Within AM05, Au2CuAl [P4/mmm] is found to have a theoretical VBM–CBM gap of 0.00 eV.

Within DD-RSH-CAM+SOC, Rb2InScS4 [P2/m] (cell parameters taken from Rb2YScS4) is found to have a theoretical VBM–CBM gap of 3.05 eV.